Computed values

compound	space group	system	method	remark	result
grain-boundary Mo in bcc W, S3 (111)[1-10] symmetric tilt boundary	-	A = 0.70 nm² per solute	RPBE	only its sign in r2SCAN was checked against measurements	Rice-Wang change in the work of separation per solute atom (negative if embrittling) (solute left where the cleavage finds it) 0.01 eV
gas-phase reaction of Ga(CH3)3 with (CH3)2NNH2 to form Ga(CH3N(CH3)NH)(CH3)2 by proton transfer and CH4 elimination	-	-	ωB97M-V//ωB97X-D3(BJ)	-	reaction enthalpy at 298 K -69.9 kJ/mol; Gibbs energy of reaction at 100 °C and 1 bar -55.8 kJ/mol; Gibbs energy of reaction at 200 °C and 1 bar -51.6 kJ/mol; Gibbs energy of reaction at 300 °C and 1 bar -47.3 kJ/mol; Gibbs energy of reaction at 400 °C and 1 bar -42.9 kJ/mol
hydroxylated monoclinic HfO2(-111), with 2.3 terminal OH, 2.3 bridging OH and 2.3 H2O per nm²	-	C atom (in C2H7N, which has no bond to the surface; bonded to 3 H and N; one of 2 alike) of reacted Hf(NMe2)4 (split into C6H19HfN3 (with H from the slab, on Hf and O) and C2H7N (with H from the slab, with no bond to the surface)), coverage 0.76 per nm²	PBEsol ΔSCF on r2SCAN+rVV10 geometries	its lab check passed, but had no case like this; other products may be lower	core-level C 1s binding energy (from the vacuum level of the adsorbate-free surface, calibrated to one measured line) 291.15 eV
HfSiO4	I41/amd	Y on Hf's site next to a vacancy of O, in its lowest form at each charge	r2SCAN meta-GGA	not checked against measurements	relaxation volume (charge +1, Fermi level at the valence band top) 7.9 Å³; relaxation volume (charge +1, Fermi level at the conduction band bottom) 11.9 Å³; slope of the formation energy with tensile biaxial strain in the (001) plane (charge +1, Fermi level at the valence band top) -128 meV/%; slope of the formation energy with tensile strain under uniaxial stress along [100] (charge +1, Fermi level at the valence band top, minimum over orientations) -110 meV/%; slope of the formation energy with tensile strain under uniaxial stress along [100] (charge +1, Fermi level at the valence band top, maximum over orientations) -12 meV/%